Computed values

Compound & Space group & System & Theory & Result \\
\hline
InGa$_{2}$As$_{2}$Bi & P3m1, no. 156 & same cell size and shape as InGa$_{2}$As$_{2}$Sb & GGA-PBE & mean distance to the closest neighbouring atom 2.573 angstrom; average distance from the Bi site to its 4 nearest neighbors 2.805 angstrom \\
TlBPAs & R3m & on the lattice of InBPAs & GGA-PBEsol & mean distance to the closest neighbouring atom 2.132 angstrom; average distance from the Tl site to its 4 nearest neighbors 2.516 angstrom \\
LuH$_{2}$ & Fm$\bar{3}$m, no. 225 & same cell size and shape as LaH$_{2}$ & GGA-PBEsol & mean distance to the closest neighbouring atom 2.421 angstrom; average distance from the Lu site to its 8 nearest neighbors 2.421 angstrom \\
TiFe$_{5}$Co$_{6}$ & P2/m, no. 10 & under +2.25% shear between [001] and [010] & LDA & mean distance to the closest neighbouring atom 2.372 angstrom; minimum first-shell distance around Fe 2.357 angstrom; longest center-to-vertex distance in the Fe coordination polyhedron 2.848 angstrom \\
Cs$_{2}$LuAgI$_{6}$ & Fm$\bar{3}$m, no. 225 & under +0.75% shear between [110] and [001] & GGA-PBEsol & mean distance to the closest neighbouring atom 3.186 angstrom; minimum first-shell distance around Lu 2.940 angstrom; longest center-to-vertex distance in the Lu coordination polyhedron 2.940 angstrom \\
NbWO$_{5}$ & Amm2, no. 38 & +2.4% equibiaxial strain in (001), other strain components zero & GGA-PBEsol & mean distance to the closest neighbouring atom 1.944 angstrom; minimum first-shell distance around Nb 1.917 angstrom; longest center-to-vertex distance in the Nb coordination polyhedron 2.031 angstrom \\
Zr$_{3}$Se$_{5}$S & - & two-dimensional crystal, same cell size and shape as Sn$_{3}$Se$_{5}$S & GGA-PBE & mean distance to the closest neighbouring atom 2.652 angstrom; thickness d from the bottommost to the topmost atom 3.131 angstrom; average distance from the Zr site to its 6 nearest neighbors 2.693 angstrom \\
Mg$_{2}$TlGaI$_{8}$ & Cmmm, no. 65 & same cell size and shape as Mg$_{2}$TlInI$_{8}$ & GGA-PBEsol & mean distance to the closest neighbouring atom 2.898 angstrom; average distance from the Ga site to its 6 nearest neighbors 2.870 angstrom \\
InGa$_{3}$As$_{2}$Sb$_{2}$ & Cmm2, no. 35 & +2% equibiaxial strain in (001), other strain components zero & GGA-PBE & mean distance to the closest neighbouring atom 2.632 angstrom; minimum first-shell distance around In 2.710 angstrom; longest center-to-vertex distance in the In coordination polyhedron 2.823 angstrom \\
Ba$_{2}$SrCaTi$_{4}$O$_{12}$ & I4/mmm, no. 139 & +2% equibiaxial strain in (110), other strain components zero & LDA & mean distance to the closest neighbouring atom 2.112 angstrom; minimum first-shell distance around Ti 1.924 angstrom; longest center-to-vertex distance in the Ti coordination polyhedron 2.031 angstrom \\
Sn$_{2}$PbSi & R3m, no. 160 & same cell size and shape as Sn$_{2}$GeSi & r²SCAN & mean distance to the closest neighbouring atom 2.566 angstrom; average distance from the Pb site to its 4 nearest neighbors 2.637 angstrom \\
Ca$_{3}$SnO & Pm$\bar{3}$m, no. 221 & same cell size and shape as Sr$_{3}$SnO & GGA-PBE & mean distance to the closest neighbouring atom 2.804 angstrom; average distance from the Ca site to its 2 nearest neighbors 2.590 angstrom \\
TiSi$_{2}$O$_{6}$ & C222, no. 21 & same cell size and shape as HfSi$_{2}$O$_{6}$ & GGA-PBE & mean distance to the closest neighbouring atom 1.679 angstrom; average distance from the Ti site to its 4 nearest neighbors 1.855 angstrom \\
MgCdS$_{2}$ & P3m1, no. 156 & same cell size and shape as MgCdSe$_{2}$ & GGA-PBE & mean distance to the closest neighbouring atom 2.616 angstrom; average distance from the S site to its 4 nearest neighbors 2.637 angstrom \\
SrZrPd$_{4}$Al$_{4}$ & P4mm, no. 99 & same cell size and shape as SrZrPd$_{4}$Ga$_{4}$ & GGA-PBE & mean distance to the closest neighbouring atom 2.621 angstrom; mean first-shell distance ⟨R⟩ for the Al site 2.532 angstrom \\
HfSn$_{2}$SSe$_{5}$ & - & two-dimensional crystal, ε = +1% along the shortest lattice translation, zero transverse strain & GGA-PBE & mean distance to the closest neighbouring atom 2.682 angstrom; thickness d from the bottommost to the topmost atom 3.210 angstrom; minimum first-shell distance around Sn 2.626 angstrom; longest center-to-vertex distance in the Sn coordination polyhedron 2.781 angstrom \\
YTaSe2Te2 & P-6m2, No. 187 & keeping the YVSe2Te2 lattice & PBE+D3(BJ) & mean distance to the closest neighbouring atom 2.798 angstrom; average distance from the Ta site to its 6 nearest neighbors 2.814 angstrom \\
NiAg$_{2}$Cu$_{4}$ & I4mm, no. 107 & -4.5% equibiaxial strain in (001), other strain components zero & GGA-PBEsol & mean distance to the closest neighbouring atom 2.441 angstrom; minimum first-shell distance around Ni 2.367 angstrom; longest center-to-vertex distance in the Ni coordination polyhedron 2.368 angstrom \\
WSSe & R3m, no. 160 & same cell size and shape as ReSSe & r²SCAN+D3(BJ) & mean distance to the closest neighbouring atom 2.443 angstrom; average distance from the W site to its 6 nearest neighbors 2.462 angstrom \\
Sr2N & R-3m & on the lattice of Ca2N & PBE+D3(BJ) & mean distance to the closest neighbouring atom 2.484 angstrom; average distance from the Sr site to its 3 nearest neighbors 2.484 angstrom \\
MoSe2 & - & sheet & GGA-PBEsol & mean distance to the closest neighbouring atom 2.514 angstrom; thickness d from the bottommost to the topmost atom 3.327 angstrom; unit-cell edge length a 3.265 angstrom; average distance from the Mo site to its 6 nearest neighbors 2.514 angstrom \\
In2GaAlO6 & R3 & -2.25% uniaxial strain along [1-100], other dimensions held & GGA-PBEsol & mean distance to the closest neighbouring atom 1.941 angstrom; minimum first-shell distance around Ga 1.927 angstrom; longest center-to-vertex distance in the Ga coordination polyhedron 2.086 angstrom \\
Ga2InAlS6 & R3 & (0001) plane strained biaxially by +2.4%, remaining dimensions unchanged & GGA-PBEsol & mean distance to the closest neighbouring atom 2.456 angstrom; minimum first-shell distance around In 2.572 angstrom; longest center-to-vertex distance in the In coordination polyhedron 2.716 angstrom \\
In$_{3}$NP$_{2}$ & Pm, no. 6 & -2.4% equibiaxial strain in (001), other strain components zero & r²SCAN & mean distance to the closest neighbouring atom 2.297 angstrom; minimum first-shell distance around In 2.162 angstrom \\
γ-HMnO$_{2}$ & - & under +2.25% shear between [100] and [010] & r²SCAN & mean distance to the closest neighbouring atom 1.372 angstrom; minimum first-shell distance around O 1.014 angstrom; longest center-to-vertex distance in the O coordination polyhedron 1.580 angstrom \\
ZrN & P63/mmc & -4.5% biaxial strain in the (0001) plane, other dimensions held & GGA-PBEsol & mean distance to the closest neighbouring atom 2.213 angstrom; minimum first-shell distance around N 2.213 angstrom; longest center-to-vertex distance in the N coordination polyhedron 2.213 angstrom \\
MoReTe$_{4}$ & - & two-dimensional crystal & GGA-PBEsol & mean distance to the closest neighbouring atom 2.682 angstrom; thickness d from the bottommost to the topmost atom 4.029 angstrom; unit-cell edge length a 3.359 angstrom; b lattice parameter 6.177 angstrom; average distance from the Te site to its 3 nearest neighbors 2.724 angstrom \\
BaSrZr$_{2}$O$_{6}$ & Amm2, no. 38 & +2.4% axial strain along [001] at fixed cross-section & GGA-PBEsol & mean distance to the closest neighbouring atom 2.197 angstrom; minimum first-shell distance around Zr 2.057 angstrom; longest center-to-vertex distance in the Zr coordination polyhedron 2.159 angstrom \\
WMo5N6 & P-3m1 & +6.75% shear strain between [0001] and [11-20] & GGA-PBE & mean distance to the closest neighbouring atom 2.118 angstrom; minimum first-shell distance around W 2.122 angstrom; longest center-to-vertex distance in the W coordination polyhedron 2.242 angstrom \\
HfWO$_{5}$ & Pmn2$_{1}$, no. 31 & +1% equibiaxial strain in (010), other strain components zero & LDA & mean distance to the closest neighbouring atom 1.893 angstrom; minimum first-shell distance around W 1.783 angstrom; longest center-to-vertex distance in the W coordination polyhedron 2.081 angstrom \\
SnMoO$_{5}$ & P2$_{1}$/m, no. 11 & +1.6% equibiaxial strain in (001), other strain components zero & rev-vdW-DF2 & mean distance to the closest neighbouring atom 1.890 angstrom; minimum first-shell distance around Mo 1.689 angstrom; longest center-to-vertex distance in the Mo coordination polyhedron 2.052 angstrom \\
AlCu & P$\bar{6}$m2, no. 187 & same cell size and shape as TiCu & GGA-PBEsol & mean distance to the closest neighbouring atom 2.655 angstrom; average distance from the Al site to its 12 nearest neighbors 2.694 angstrom \\